DFT results

Compound & Symmetry & System & Theory & Remark & Distance r(Co–Si) to the 2 nearest Si atoms adjacent to Co or to its site before relaxation [Å] & Interatomic distance from Co to its 3rd nearest Si among the neighbours of Co and of its original site [Å] & Minimum cobalt–carbon separation within the combined coordination environment of Co and its starting site [Å] & Interatomic distance from Co to each of its 2nd to 3rd nearest C among the neighbours of Co and of its original site [Å] & d(Co–Si) for the 4th closest Si atom among the neighbours of Co and of its initial site [Å] \\
\hline
4H-SiC & P6$_3$mc, #186 & Co replacing C, 4H, Co_C(k), q = +1, Co atom relaxed off-site, akin to an Co_i–vacancy complex & DFT (PBEsol) & from a small supercell, whose images affect the defect strongly & 2.09 & 2.09 & 2.15 & 2.18 & 3.13 \\